Simulation summary

Crystal & Symmetry & Functional & V/N [Å³ per atom] \\
\hline
Al₂BP₃ & I-4m2, tetragonal & MACE-MPA-0+D3(BJ) (machine-learned potential) & 17.0 \\